Computed values

compound	space group	method	result
TaVRh	P4mm	r²SCAN	average Bader charge of Ta 0.74 e; average Bader charge of V 0.43 e; average Bader charge of Rh -1.16 e
NaCuZrTeSe2	Cmcm	r²SCAN	V_zz(Te) 2.65 ×10²¹ V/m²; η of the EFG at Te 0.11; V_zz(Se) 7.74 ×10²¹ V/m²; η of the EFG at Se 0.48
MoO3 (molybdenum oxide)	Pm-3m	r2SCAN + spin-orbit coupling	SO split-off energy 0.020 eV; valence-band spin splitting Δ_v 0.00 meV; linear spin-splitting coefficient for holes 0.00 eV Å; spin-orbit split-off energy of the conduction band 0.16 eV; spin-orbit-induced spin splitting in the conduction band 0.00 meV
YCu4	I4/mmm	r²SCAN	enthalpy of formation -0.11 eV per atom
Sc6C2Sb3	I4/mmm	r²SCAN	shortest Sc–C distance 2.10 Å; shortest Sc–Sb distance 2.99 Å
NdNpO4 (neodymium neptunium oxide)	R-3m	r²SCAN	DOS effective mass m_d* of the conduction band 4.4 m_0; conduction band effective density of states N_c at 300 K 2.3e+20 cm⁻³; separation between the lowest conduction band and the next one of the same spin 0.15 eV; E_CBM(opposite spin) − E_CBM 0.67 eV; effective mass of a hole (m*_h) 2.0 m_0; m_h* (DOS) 1.3 m_0
HoCo12B6 (holmium cobalt boride)	R-3m	r²SCAN	stiffness matrix element C11 365 GPa; stiffness matrix element C12 162 GPa; stiffness matrix element C13 128 GPa; stiffness matrix element C33 394 GPa; stiffness matrix element C44 131 GPa; stiffness matrix element C14 -23.5 GPa
intermetallic Sc3Ag2Zn7	R-3m	r²SCAN	reflectivity at 450 nm 41 %; reflectivity at 550 nm 44 %; reflectivity at 633 nm 58 %; reflectivity at 650 nm 61 %
Sr2CoReO6 (strontium cobalt rhenium oxide)	P21/c	r2SCAN+U	VB effective density of states at 300 K 1.6e+20 cm⁻³; VB1–VB2 splitting in the spin channel of the VBM 0.00 eV; E_VBM − E_VBM(opposite spin) 1.73 eV
CuSbS2	C2/c	r²SCAN	stiffness matrix element C44 19.9 GPa; stiffness matrix element C55 16.7 GPa; stiffness matrix element C66 31.0 GPa; stiffness matrix element C15 -11.7 GPa; stiffness matrix element C25 -3.5 GPa; stiffness matrix element C35 -14.6 GPa
Cs2CaSnF6 (cesium calcium tin fluoride)	Fm-3m	r²SCAN	atomic volume 19.8 A^3/atom
intermetallic BaNiCuAl5	Imm2	r²SCAN	product of resistivity and electron mean free path along the least favourable axis 21.5 ×10⁻¹⁶ Ω m²